stibnite Sb2S3 in Pnma, carbon atom occupying an antimony lattice site, substitutional on Wyckoff site 4c, surrounded by 5 sulfur atoms at a mean 2.70 Å, atoms taken from and returned to the pure elements by rev-vdW-DF2 with HSE06 band edges (remark: not checked against measurements) -> E_form (EF at midgap) 2.89 eV, favored charge state for the Fermi level at the gap center 1 e